First-principles data

Crystal; Functional; Shortest interfacial O–Sc bond, adsorbate O to surface Sc [Å]; r(O–H) within the adsorbate [Å]
OH(ads) on the mixed Sc–Si termination of ScSi(010) (unit cell edges c < a < b); rev-vdW-DF2; 2.18; 0.98